Crystal; System; Method; Remark; Result
unsupported 8-cation-layer HfO2 (112) slab cleaved from the tetragonal P42/nmc phase; 3.6 × 3.6 × 5.2 Å cell setting, -1.5% equibiaxial strain, adsorbate-free; r²SCAN+rVV10; "not checked against measurements; it may have no barrier to the lower form; only metastable"; "average cation Bader charge in cation layer 1 from the surface (averaged over both surfaces) 2.60 e; average cation Bader charge in cation layer 2 from the surface (averaged over both surfaces) 2.63 e; average cation Bader charge in cation layer 3 from the surface (averaged over both surfaces) 2.68 e; average cation Bader charge in cation layer 4 from the surface (averaged over both surfaces) 2.66 e"
free-standing (100) slab of cubic (Fm-3m) ZrO2 with 2 cation layers; symmetry-restricted, without adsorbates; r²SCAN+rVV10; "not checked against measurements; keeps its phase only while its symmetry is held"; average cation Bader charge in cation layer 1 from the surface (averaged over both surfaces) 2.60 e
free-standing (111) slab of monoclinic (P21/c) Hf0.5Zr0.5O2 with 5 cation layers; 49 Å² surface cell with 1 × (3 O replaced with 2 N) on top and the same number on the bottom, alternating planes of Hf and Zr; r²SCAN+rVV10; not checked against measurements; "mean QTAIM charge of the cations in cation plane 1 from the surface with the higher vacuum level 2.54 e; mean QTAIM charge of the cations in cation plane 2 from the surface with the higher vacuum level 2.62 e; mean QTAIM charge of the cations in cation plane 3 from the surface with the higher vacuum level 2.66 e; mean QTAIM charge of the cations in cation plane 4 from the surface with the higher vacuum level 2.64 e; mean QTAIM charge of the cations in cation plane 5 from the surface with the higher vacuum level 2.53 e"
a free-standing (110) film of 3 cation layers cut from rock salt (Fm-3m) ZnO; bare; r²SCAN+rVV10; "not checked against measurements; it may have no barrier to the lower form; only metastable"; "average cation Bader charge in cation layer 1 from the surface (averaged over both surfaces) 1.22 e; average cation Bader charge in cation layer 2 from the surface (averaged over both surfaces) 1.30 e"